Rb$_2$O (P2$_1$/c, #14) | r²SCAN+rVV10 | net moment: 0.0 μB per atom
SrLuAgTe$_3$ (Cmcm, #63) | DFT (PBEsol) | energy of formation: -1.2 eV per atom
(103) HfCu$_2$Si$_2$ surface (I4/mmm, #139) | r2SCAN meta-GGA | work function: 4.5 eV
RuCrBa2O6 (R3m) | r2SCAN meta-GGA | net moment: 0.0 μB per atom